compound	space group	case	functional	remark	result
B2 nickel monoaluminide	-	[110]–[001] shear strain: +4.5%	HSE06	without LO-TO splitting	ω_max(Γ) 323 1/cm
MnMo2V	F-43m	-	HSE06	-	polycrystalline P-wave velocity 7.040 km/s; polycrystalline shear wave velocity 3.926 km/s; ΘD (elastic) 545.8 K
P4Te3	R-3m	at 1.5 GPa	OFR2	-	average DOS within approximately ±0.2 eV of the Fermi level 0.174 states/eV per atom
AlGa2N2P	Cm	-	PET-OMAD-S (machine-learned potential)	-	lowest q = 0 optical phonon frequency ν_opt (minus sign if imaginary) 135.5 1/cm
ScIn3O4Cl2Br2	Fmm2	-	rVV10	-	electron effective mass 0.32 m_0
GaScAg2Se2Te2	C2	-	GGA-PBEsol	-	ΔHf -0.52 eV atom⁻¹
RuPtO4	Cmmm	-	LDA+SOC	-	average DOS within approximately ±0.4 eV of the Fermi level 0.547 states/eV per atom
H2AlBr5	P1	-	PET-OMat-S+D3(BJ) (machine-learned potential)	-	mean atomic volume 27.4 Å³ per atom
LaLi4Ag2	I4/mmm	on the lattice of LaPd4Ag2	r²SCAN	-	average DOS within approximately ±0.2 eV of the Fermi level 0.570 states/eV per atom
In2Al2P3As	P3m1	-	r²SCAN	-	mass per unit volume 3.966 g cm⁻³; mean nearest-neighbour distance 2.447 Å; cell parameter a 4.041 Å; lattice parameter c 13.36 Å; In-site bond length averaged over the 4 nearest neighbours 2.546 Å
GaMg3N	Pm-3m	-	WC	-	lowest q = 0 optical phonon frequency ν_opt (minus sign if imaginary) 152.4 1/cm
CuRb5SbAs	R3m	-	HSE06	without LO-TO splitting	ω_max(Γ) 250 1/cm